First-principles data

| Compound | Symmetry | System | Theory | Work function [eV] | experiment |
|---|---|---|---|---|---|
| β-FeB (010) surface | Pnma, No. 62 | 7.4 Å film | GGA-PBE | 4.8 | FeB (Pnma): work function 3.6 eV |